| Formula | Symmetry | System | Theory | Remark | Result |
|---|---|---|---|---|---|
| baddeleyite-type HfO2 | - | Ba_Hf–C_O complex, charge +1, spin 1/2, on the O site with 3 Hf at a mean 2.08 Å, about C1 symmetry, nucleus: O with 4 Hf at 2.09 to 2.25 Å, 2.62 Å from the atom with the most spin | r2SCAN on HSE06 geometries | this charge is never the stable one | electric quadrupole interaction constant eQV_zz/h of O-17 -1.08 MHz; Voronoi spin population of the atom 0.022 electrons |
| HfZrO4 | Pc | La on Zr's site next to W on Hf's site, polar orthorhombic phase, Hf and Zr in alternate (001) planes, charge -2, spin 3/2, about C1 symmetry, nucleus: O with 1 Hf at 2.05 Å, 1 W at 2.11 Å, 1 Zr at 2.18 Å and 1 La at 2.83 Å, 2.11 Å from the atom with the most spin | DD-PBE0 on HSE06 geometries | the sign means little, as η is near 1 | electric quadrupole interaction constant eQV_zz/h of O-17 -1.96 MHz |
| α-Al2O3 | R-3c | Ca on Al's site next to F on O's site, charge -1, spin 1/2, about C1 symmetry, nucleus: O with 4 Al at 1.86 to 1.98 Å, 1.91 Å from the atom with the most spin | r2SCAN on HSE06 geometries | this charge is never the stable one | electric quadrupole interaction constant eQV_zz/h of O-17 2.25 MHz; Voronoi spin population of the atom 0.029 electrons |
| monoclinic ZrO2 | - | C_O–C_O complex, charge -1, spin 1/2, on the O site with 4 Zr at a mean 2.21 Å and the O site with 3 Zr at a mean 2.09 Å, about C1 symmetry, nucleus: O with 3 Zr at 2.03 to 2.16 Å, 2.99 Å from the atom with the most spin | r2SCAN on HSE06 geometries | this charge is never the stable one | electric quadrupole interaction constant eQV_zz/h of O-17 -0.42 MHz; Voronoi spin population of the atom 0.028 electrons |